Calculated properties

[r2SCAN+rVV10 shifted to the HSE06 gap] Br4DyGdH2 [P-6m2, no. 187]: refractive index at long wavelengths = 2.03, electronic permittivity = 4.12, refractive index at 589 nm = 2.08, birefringence at long wavelengths = 0.065, birefringence at 589 nm = 0.075, Abbe number = 31
[r2SCAN] Na3Np3S8Zr [R-3m, no. 166]: formation energy = -1.9 eV per atom
[r2SCAN] CO5PuTl [P63/mmc, no. 194]: hole mass (in the ab plane) = 29 m_e
[r2SCAN+rVV10] Ir2PtTe6 [C2/m, no. 12]: interband ε2 (3 eV) = 17, interband ε2 (5 eV) = 8.1
[r2SCAN] BeSe4Zn3 [I-42m, no. 121]: mean Bader charge (Zn) = 0.83 e, mean Bader charge (Be) = 1.64 e, mean Bader charge (Se) = -1.03 e
[r2SCAN shifted to the HSE06 gap] F8PRb2 [C2/m, no. 12]: onset of direct absorption at 1 per μm = 4.58 eV, calculated onset above band gap = 0.24 eV, onset of direct absorption at 10 per μm = 5.16 eV, direct absorption at 589 nm = 0.00 per μm, efficiency of an ideal solar cell 0.5 μm thick by direct absorption = 0.0 %
[r2SCAN+U] BiCr2MnO8 [Cmmm, no. 65]: states at the Fermi level per eV per atom of its element (Bi 6s) = 0.004, states at the Fermi level per eV per atom of its element (Bi 6p) = 0.008, states at the Fermi level per eV per atom of its element (Mn 3d) = 0.050, states at the Fermi level per eV per atom of its element (Cr 3d) = 0.45, states at the Fermi level per eV per atom of its element (O 2p) = 0.14
[r2SCAN] MgZn23Zr6 [Fm-3m, no. 225]: wavelength (dip in reflectance) = 490 nm, reflectance (dip in reflectance) = 45 %